DFT results

AlSb, Ti at an interstitial site (Ti_i)
functional: r2SCAN+rVV10 with HSE06 band edges
remark: a lower state may be missing; a charge may not be stable
highest stable charge: 2 e

cubic SrTiO3 (Pm-3m), interstitial Si
functional: DD-RSH-CAM
remark: a further charge may be stable; a lower state may be missing; this method missed its lab check
highest stable charge: 4 e
lowest stable charge: 0.00 e

Al7BN8 (Cm), interstitial Cl, an ordered alloy
functional: DD-RSH-CAM
remark: a lower state may be missing; a charge may not be stable; the guest may have taken a host atom's site; this method missed its lab check
highest stable charge: 4 e

A-La2O3, Cd incorporated on the La sublattice (CdLa)
functional: r2SCAN with HSE06 band edges
remark: a further charge may be stable; this method missed its lab check
highest stable charge: 1 e
lowest stable charge: -3 e

ZrHfO4 (No. 4), In incorporated on the Hf sublattice (InHf), an ordered alloy
functional: r2SCAN with HSE06 band edges
remark: this method missed its lab check
highest stable charge: 1 e
lowest stable charge: -1 e

cubic Y2O3 (No. 206), K incorporated on the Y sublattice (KY), on the 8a site with 6 O neighbours at a mean 2.28 Å
functional: r2SCAN with HSE06 band edges
remark: a further charge may be stable
highest stable charge: 0.00 e
lowest stable charge: -2 e

monoclinic As2Se3 (No. 14), Al incorporated on the As sublattice (AlAs), on the 4e site with 3 Se neighbours at a mean 2.42 Å
functional: DFT-HSE06
remark: a further charge may be stable; a charge may not be stable
highest stable charge: 0.00 e

4H-SiC (P63mc), Re on Si's site, on the 2b site with 4 C neighbours at a mean 1.89 Å
functional: r2SCAN with HSE06 band edges
remark: a charge may not be stable
highest stable charge: 3 e

2H-WS2 (No. 194), Rh incorporated on the W sublattice (RhW)
functional: r2SCAN+rVV10 with HSE06 band edges
highest stable charge: 1 e

InP, Si at an interstitial site (Si_i)
functional: DD-RSH-CAM
remark: a lower state may be missing; a charge may not be stable; the guest may have taken a host atom's site; a further charge may be stable; this method missed its lab check
highest stable charge: 4 e

2H-MoS2 (P63/mmc), Mg on Mo's site
functional: r2SCAN+rVV10 with HSE06 band edges
highest stable charge: 0.00 e
lowest stable charge: -2 e

Al7InN8 (No. 8), Nb incorporated on the In sublattice (NbIn), an ordered alloy
functional: DFT-HSE06
remark: a further charge may be stable
highest stable charge: 2 e
lowest stable charge: 0.00 e

c-BP, Zr incorporated on the B sublattice (ZrB)
functional: DFT-HSE06
remark: this method missed its lab check
highest stable charge: 1 e
lowest stable charge: 0.00 e

alpha-GeTe, Bi incorporated on the Ge sublattice (BiGe)
functional: DFT-HSE06
remark: a further charge may be stable; this method missed its lab check
highest stable charge: 1 e
lowest stable charge: 0.00 e

bixbyite In2O3 (No. 206), Ge incorporated on the In sublattice (GeIn), on the 8a site with 6 O neighbours at a mean 2.18 Å
functional: DD-RSH-CAM
remark: a further charge may be stable; this method missed its lab check
highest stable charge: 1 e
lowest stable charge: 0.00 e

CuAu-ordered AlGaAs2 (No. 115), Zn incorporated on the Al sublattice (ZnAl), an ordered alloy
functional: r2SCAN with HSE06 band edges
remark: this method missed its lab check
highest stable charge: 0.00 e
lowest stable charge: -1 e

HfO2 (No. 29), P at an interstitial site (P_i)
functional: r2SCAN with HSE06 band edges
remark: a lower state may be missing
highest stable charge: 5 e
lowest stable charge: -3 e

YAl3N4 (Cm), Hf on Al's site, an ordered alloy, on the 2a site with 4 N neighbours at a mean 1.95 Å
functional: DD-RSH-CAM
remark: a further charge may be stable; this method missed its lab check
highest stable charge: 1 e
lowest stable charge: 0.00 e

HfSiO4 (I41/amd), Mo on Hf's site
functional: r2SCAN with HSE06 band edges
remark: a further charge may be stable
highest stable charge: 2 e

normal spinel Al2MgO4, Co incorporated on the Mg sublattice (CoMg)
functional: DFT-HSE06
remark: a charge may not be stable; a further charge may be stable; this method missed its lab check
highest stable charge: 2 e

GaN, H incorporated on the N sublattice (HN)
functional: DD-RSH-CAM
highest stable charge: 2 e
lowest stable charge: 0.00 e

ScAl7N8 (Cm), Sb on Al's site, an ordered alloy, on the 2a site with 4 N neighbours at a mean 1.91 Å
functional: r2SCAN with HSE06 band edges
highest stable charge: 2 e
lowest stable charge: -2 e

cristobalite-like GeSe2 (No. 122), Zn incorporated on the Ge sublattice (ZnGe)
functional: r2SCAN+rVV10 with HSE06 band edges
remark: a further charge may be stable
highest stable charge: 0.00 e
lowest stable charge: -2 e

2H-WSe2 (P63/mmc), Si on Se's site
functional: r2SCAN+rVV10 with HSE06 band edges
highest stable charge: 0.00 e